DFT results

1. LaZrSb [P4/nmm]: r2SCAN+rVV10 unscreened intraband plasma energy 3.12 eV, lowest unscreened intraband plasma energy over electric-field directions 1.75 eV, ħω of the lowest plasmon 14.47 eV, total solar absorptance of an opaque surface 53 %, visible light transmission (VLT) through a 10 nm film 35 %, width of the hyperbolic frequency range 0.00 eV
2. AgRu(PO4)2 [C2/m]: r2SCAN single-crystal elastic constant C11 116 GPa, single-crystal elastic constant C12 56.3 GPa, single-crystal elastic constant C13 18.2 GPa, single-crystal elastic constant C22 221 GPa, single-crystal elastic constant C23 40.2 GPa, single-crystal elastic constant C33 54.1 GPa
3. orthorhombic Y3Ir [No. 63]: r2SCAN maximum ρλ over the transport axes 26.8 ×10⁻¹⁶ Ω m², spin polarization of the current 1 %
4. EuZn5 [P6/mmm]: r2SCAN 5d-projected local density of states at the Fermi level per eV per europium atom 0.61, 4f-projected local density of states at the Fermi level per eV per europium atom 0.89, 3d-projected local density of states at the Fermi level per eV per zinc atom 0.006